compound & system & functional & remark & result \\
\hline
amorphous Ga-Zn oxide (Ga:Zn = 5:1) & O atom (bonded to 3 Ga; 3.90 Å from the defect) at interstitial H (charge +1; as a hydroxyl; nearest metals Ga at 2.4 Å, Ga at 2.5 Å, Ga at 2.5 Å, Zn at 3.0 Å and Ga at 3.1 Å) & LAK on r²SCAN geometries & such values missed their lab check; a learned potential made the glass & oxygen-17 quadrupolar coupling C_Q 5.88 MHz \\
amorphous In-Ga-Zn oxide (In:Ga:Zn = 2:3:1) & O atom (bonded to 4 In; to 3 In without the defect; 3.41 Å from the defect) at an O vacancy with one H 4.2 Å away (charge -1; as H on metal; the missing O was bonded to 2 In and 2 Ga; the metals nearest to the vacant site are In at 1.6 Å, Zn at 1.8 Å, Ga at 1.9 Å, Ga at 3.1 Å and Ga at 3.6 Å) & HSE06 on r²SCAN geometries & such values missed their lab check; a learned potential made the glass; it may ionize in a larger cell; metals trap two of the electrons, and in HSE06 such forms are almost never as stable as charge +1 & oxygen-17 quadrupolar coupling C_Q 2.91 MHz \\
amorphous indium gallium zinc oxide with an atomic ratio of In:Ga:Zn = 4:1:1 & O atom (bonded to 3 In and 1 Zn; 3.85 Å from the defect) at an O vacancy with one H 4.2 Å away (charge -1; as H on metal; the missing O was bonded to 1 In and 2 Ga; the metals nearest to the vacant site are Zn at 1.7 Å, In at 1.8 Å, In at 2.3 Å, In at 2.4 Å and Ga at 3.5 Å) & HSE06 on r²SCAN geometries & such values missed their lab check; a learned potential made the glass; metals trap two of the electrons, and in HSE06 such forms are almost never as stable as charge +1 & oxygen-17 quadrupolar coupling C_Q -2.37 MHz \\
amorphous In-Ga-O with In:Ga = 1:2 & O atom (bonded to 3 In; 3.46 Å from the defect) at an O vacancy (charge 0; the missing O was bonded to 3 Ga; nearest metals Ga at 1.5 Å, In at 2.2 Å, Ga at 2.8 Å, Ga at 2.9 Å and Ga at 3.4 Å) & HSE06 on r²SCAN geometries & such values missed their lab check; a learned potential made the glass & oxygen-17 quadrupolar coupling C_Q 5.78 MHz \\
amorphous indium gallium zinc oxide with an atomic ratio of In:Ga:Zn = 1:2:1 & O atom (bonded to 1 In, 2 Ga and 1 Zn at 1.94 to 2.27 Å), defect-free, melt-quenched sample 7 & HSE06 on r²SCAN geometries & such values missed their lab check; a learned potential made the glass & oxygen-17 quadrupolar coupling C_Q 1.22 MHz \\
amorphous Ga-Zn oxide (Ga:Zn = 1:1) & O atom (bonded to 2 Ga and 2 Zn at 1.86 to 2.22 Å), defect-free, quenched sample 7 & HSE06 on r²SCAN geometries & such values missed their lab check; a learned potential made the glass & oxygen-17 quadrupolar coupling C_Q -3.10 MHz \\
amorphous In-Zn oxide (In:Zn = 2:1) & O atom (bonded to 3 In and 1 Zn; 3.00 Å from the defect) at interstitial H (charge +1; as a hydroxyl; nearest metals Zn at 2.4 Å, In at 2.6 Å, In at 2.8 Å, In at 2.8 Å and In at 3.4 Å) & LAK on r²SCAN geometries & such values missed their lab check; a learned potential made the glass; includes a lasting rearrangement of the glass & oxygen-17 quadrupolar coupling C_Q -2.62 MHz \\
amorphous In-Ga-Zn oxide (In:Ga:Zn = 2:1:3) & O atom (bonded to 1 In, 1 Ga and 2 Zn; 2.44 Å from the defect) at an O vacancy holding two H (charge 0; as two H on metals; the missing O was bonded to 3 In and 1 Zn; nearest metals In at 2.0 Å, In at 2.1 Å, Zn at 2.5 Å, In at 2.6 Å and Zn at 3.2 Å) & LAK on r²SCAN geometries & such values missed their lab check; a learned potential made the glass & oxygen-17 quadrupolar coupling C_Q 1.67 MHz \\
amorphous indium gallium zinc oxide with an atomic ratio of In:Ga:Zn = 2:1:1 & O atom (bonded to 2 In and 1 Ga at 1.90 to 2.07 Å), defect-free, melt-quenched sample 8 & r2SCAN meta-GGA & such values missed their lab check; a learned potential made the glass & oxygen-17 quadrupolar coupling C_Q 4.60 MHz; η$_{Q}$ 0.60 \\
amorphous In-Ga-Zn oxide (In:Ga:Zn = 5:1:3) & O atom (bonded to 3 In and 1 Zn; 3.27 Å from the defect) at an O vacancy holding one H (charge -1; as H on metal; the missing O was bonded to 4 In; nearest metals In at 1.7 Å, In at 1.8 Å, In at 2.2 Å, In at 2.4 Å and Zn at 3.2 Å) & r2SCAN meta-GGA & such values missed their lab check; a learned potential made the glass; it may ionize in a larger cell; metals trap two of the electrons, and in HSE06 such forms are almost never as stable as charge +1 & oxygen-17 quadrupolar coupling C_Q 1.75 MHz; η$_{Q}$ 0.62 \\
amorphous Ga-Zn oxide (Ga:Zn = 1:5) & O atom (bonded to 2 Ga and 1 Zn; 2.77 Å from the defect) (the higher in coupling of 2 such) at an O vacancy holding two H (charge 0; as two H on metals; the missing O was bonded to 1 Ga and 3 Zn; nearest metals Zn at 1.6 Å, Ga at 2.0 Å, Zn at 2.2 Å, Zn at 2.3 Å and Ga at 3.3 Å) & HSE06 on r²SCAN geometries & such values missed their lab check; a learned potential made the glass & oxygen-17 quadrupolar coupling C_Q 5.39 MHz \\
amorphous indium gallium zinc oxide with an atomic ratio of In:Ga:Zn = 1:3:6 & O atom (bonded to 2 Ga and 1 Zn; to 2 Ga and 2 Zn without the defect; 3.75 Å from the defect) at an O vacancy (charge +2; the missing O was bonded to 1 Ga and 3 Zn; nearest metals Zn at 2.2 Å, Ga at 2.3 Å, Zn at 2.5 Å, Zn at 2.6 Å and Ga at 3.1 Å) & r2SCAN meta-GGA & such values missed their lab check; a learned potential made the glass; includes a lasting rearrangement of the glass & oxygen-17 quadrupolar coupling C_Q 3.99 MHz; η$_{Q}$ 0.55 \\
amorphous indium gallium zinc oxide with an atomic ratio of In:Ga:Zn = 10:1:1 & O atom (bonded to 3 In at 2.07 to 2.15 Å), defect-free, melt-quenched sample 6 & HSE06 on r²SCAN geometries & such values missed their lab check; a learned potential made the glass & oxygen-17 quadrupolar coupling C_Q 3.18 MHz \\
amorphous-phase Ga$_{2}$O$_{3}$ & O atom (bonded to 3 Ga; 2.73 Å from the defect) at an O vacancy holding one H (charge -1; as H on metal; the missing O was bonded to 3 Ga; nearest metals Ga at 2.0 Å, Ga at 2.0 Å, Ga at 2.6 Å, Ga at 2.7 Å and Ga at 3.0 Å) & HSE06 on r²SCAN geometries & such values missed their lab check; a learned potential made the glass; metals trap two of the electrons & oxygen-17 quadrupolar coupling C_Q 5.67 MHz \\
amorphous indium gallium zinc oxide with an atomic ratio of In:Ga:Zn = 1:4:1 & O atom (neighbours Ga at 1.87 Å (which has 4 O), In at 2.11 Å (5 O), In at 2.22 Å (5 O); 2.62 Å from the defect) at an O vacancy holding one H (charge +1; as H on metal; the missing O was bonded to 1 In and 2 Ga; nearest metals Ga at 1.8 Å, Ga at 1.9 Å, In at 2.4 Å, Ga at 3.2 Å and Ga at 3.5 Å) & r2SCAN meta-GGA & such values missed their lab check; a learned potential made the glass; the sign means little, as η is near 1 & oxygen-17 quadrupolar coupling C_Q 5.52 MHz; η$_{Q}$ 0.92 \\
amorphous InGaZnO4 of low density (5.53 g/cm³) & O atom (bonded to 3 In and 1 Zn; 2.67 Å from the defect) at an O vacancy with one H 2.6 Å away (charge -1; as H on metal; the missing O was bonded to 2 In and 1 Zn; the metals nearest to the vacant site are In at 1.5 Å, In at 1.9 Å, Zn at 3.3 Å, Zn at 3.4 Å and Zn at 3.5 Å) & r2SCAN meta-GGA & such values missed their lab check; a learned potential made the glass; the structure isn't a minimum in HSE06; metals trap two of the electrons, and in HSE06 such forms are almost never as stable as charge +1 & oxygen-17 quadrupolar coupling C_Q 2.25 MHz; η$_{Q}$ 0.68 \\
amorphous-phase In$_{2}$O$_{3}$ & O atom (bonded to 4 In; 3.82 Å from the defect) at interstitial H (charge -1; as a hydroxyl; nearest metals In at 2.6 Å, In at 2.7 Å, In at 2.7 Å, In at 2.7 Å and In at 2.9 Å) & r2SCAN meta-GGA & such values missed their lab check; a learned potential made the glass; it may ionize in a larger cell; metals trap two of the electrons, and in HSE06 such forms are almost never as stable as charge +1 & oxygen-17 quadrupolar coupling C_Q -1.00 MHz; η$_{Q}$ 0.40 \\
amorphous In-Ga-O with In:Ga = 3:1 & O atom (bonded to 3 In; to 3 In and 1 Ga without the defect; 2.69 Å from the defect) at interstitial H (charge -1; as a hydroxyl; nearest metals Ga at 2.3 Å, In at 2.4 Å, Ga at 2.6 Å, In at 2.6 Å and In at 3.4 Å) & HSE06 on r²SCAN geometries & such values missed their lab check; a learned potential made the glass; it may ionize in a larger cell; metals trap two of the electrons, and in HSE06 such forms are almost never as stable as charge +1 & oxygen-17 quadrupolar coupling C_Q 6.28 MHz \\
amorphous indium gallium zinc oxide with an atomic ratio of In:Ga:Zn = 3:2:1 & O atom (bonded to 3 Ga; 2.62 Å from the defect) at an O vacancy holding two H (charge 0; as two H on metals; the missing O was bonded to 2 In and 1 Ga; nearest metals Ga at 2.0 Å, In at 2.0 Å, In at 2.2 Å, Ga at 3.2 Å and Ga at 3.4 Å) & LAK on r²SCAN geometries & such values missed their lab check; a learned potential made the glass & oxygen-17 quadrupolar coupling C_Q 4.05 MHz \\
amorphous In-Zn-O with In:Zn = 1:2 & O atom (bonded to 2 In and 2 Zn at 1.95 to 2.16 Å), defect-free, melt-quenched sample 5 & r2SCAN meta-GGA & such values missed their lab check; a learned potential made the glass & oxygen-17 quadrupolar coupling C_Q 2.31 MHz; η$_{Q}$ 0.67 \\
amorphous In-Zn-O with In:Zn = 1:1 & O atom (bonded to 1 In and 3 Zn; 3.05 Å from the defect) at an O vacancy holding one H (charge +1; as H on metal; the missing O was bonded to 1 In and 2 Zn; nearest metals Zn at 1.8 Å, In at 2.1 Å, Zn at 2.4 Å, Zn at 3.4 Å and Zn at 3.5 Å) & r2SCAN meta-GGA & such values missed their lab check; a learned potential made the glass; the structure isn't a minimum in HSE06 & oxygen-17 quadrupolar coupling C_Q -1.20 MHz; η$_{Q}$ 0.25 \\
amorphous In-Ga-Zn oxide (In:Ga:Zn = 5:1:6) & O atom (bonded to 1 In and 3 Zn; 3.78 Å from the defect) at an O vacancy holding one H (charge +1; as H on metal; the missing O was bonded to 4 Zn; nearest metals Zn at 1.9 Å, Zn at 1.9 Å, Zn at 1.9 Å, Zn at 2.2 Å and Ga at 3.4 Å) & LAK on r²SCAN geometries & such values missed their lab check; a learned potential made the glass & oxygen-17 quadrupolar coupling C_Q -2.74 MHz \\
amorphous Ga-Zn-O with Ga:Zn = 1:2 & O atom (bonded to 1 Ga and 2 Zn; 3.27 Å from the defect) at an O vacancy holding one H (charge -1; as H on metal; the missing O was bonded to 3 Ga; nearest metals Ga at 1.5 Å, Ga at 1.9 Å, Ga at 2.0 Å, Zn at 2.5 Å and Zn at 3.4 Å) & r2SCAN meta-GGA & such values missed their lab check; a learned potential made the glass; it may ionize in a larger cell; metals trap two of the electrons, and in HSE06 such forms are almost never as stable as charge +1 & oxygen-17 quadrupolar coupling C_Q 4.61 MHz; η$_{Q}$ 0.23 \\
amorphous indium gallium zinc oxide with an atomic ratio of In:Ga:Zn = 2:1:2 & O atom (bonded to 1 In, 1 Ga and 1 Zn; 2.97 Å from the defect) at an O vacancy holding one H (charge +1; as H on metal; the missing O was bonded to 1 In, 1 Ga and 1 Zn; nearest metals Ga at 1.7 Å, In at 2.3 Å, Zn at 2.4 Å, In at 3.3 Å and Zn at 3.3 Å) & LAK on r²SCAN geometries & such values missed their lab check; a learned potential made the glass & oxygen-17 quadrupolar coupling C_Q 3.65 MHz \\